## SrLiBi [No. 187]
r2SCAN meta-GGA results
θD from the mean sound velocity: 209.5 K

## PbS2 [P21/c]
rVV10 results
lowest optical phonon frequency at Γ (imaginary shown as negative): 20.42 cm⁻¹

## BeFe2O4 [Pnma]
PBE+U results
max. atomic spin moment ms: 4.290 μB

## Ta2W3Ti2 [No. 166]
OFR2 results
cell volume per atom: 16.3 Å^3/atom

## NbCo4Al3 [No. 139]
SevenNet-l3i5 (machine-learned potential) results
VRH shear modulus G: 59.96 GPa
Young's modulus (Voigt–Reuss–Hill average): 162.9 GPa
elastic modulus C11: 292.3 GPa
elastic modulus C12: 112.8 GPa
elastic modulus C13: 171.3 GPa
elastic modulus C33: 225.5 GPa

## Sr2Si3O8 [No. 12]
HSE06 hybrid DFT results
computed Eg (direct): 5.915 eV

## rutile NiO2
r2SCAN+rVV10 results
heat of formation: -0.82 eV atom⁻¹

## GeCl2F [I4/mmm]
B1WC results
computed Eg (direct): 2.678 eV

## MoNb2AlC3 [No. 160]
r2SCAN meta-GGA results
cell volume per atom: 11.7 Å^3/atom

## PbSiO3 [No. 59], at the lattice parameters of PbCO3
SCAN results
me*: 0.94 m_e

## Cu2SnTe3 [No. 44]
GGA-PBEsol results
electronic DOS in a window of about ±0.2 eV centered on the Fermi energy: 0.152 states/eV per atom

## BaGe7P12 [R-3], -2% biaxial strain in the (0001) plane
GGA-PBEsol results
strain energy per atom: 6.845 meV/atom
average in-plane normal stress (+ tensile, − compressive): -2.625 GPa